Computed values

Within r2SCAN+rVV10, a Pca2_1 HfO₂ (101) slab in vacuum (12 cation layers) (polar along c, added OH⁻/H⁺ ion pairs at 1 per 36 Å² cell, anion on the positive face and cation on the negative) (remark: not checked against measurements; sensitive to the arrangement of H; the k-mesh can miss a band edge) is found to have an ionization potential of the positively poled surface of 6.32 eV, an IE of the P⁻ face of 5.92 eV, an EA of the positively polarized surface of 2.04 eV, an EA of the negatively polarized surface of 1.64 eV and a calculated electronic band gap (counting any surface states) of 4.27 eV.
a Pca2_1 ZrO₂ (100) slab in vacuum (6 cation layers) (peroxide-type oxygen adsorption on both sides, 2 O per side per 26 Å² cell, polar c-axis) was studied in one-shot HSE06 on r2SCAN+rVV10 orbitals and geometries (remark: this method missed its lab check; the k-mesh can miss a band edge), where its IE from the bulk valence band edge (two-face mean) equals 9.75 eV.
a free-standing (112) film of 8 cation layers cut from tetragonal (P42/nmc) Hf0.5Zr0.5O2 (indexed on a 3.6 × 3.6 × 5.2 Å cell, Hf and Zr in alternate planes, with 3 H2O taken up on each face per 37 Å² cell) was studied in r2SCAN+rVV10 (remark: not checked against measurements; it may have no barrier to the lower form; some molecules are loosely bound and turn easily; sensitive to the arrangement of H; only metastable; the k-mesh can miss a band edge), where its ionisation potential averaged over the two faces equals 7.26 eV, its E_vac − E_CBM averaged over both faces equals 2.21 eV and its calculated electronic band gap (counting any surface states) equals 5.05 eV.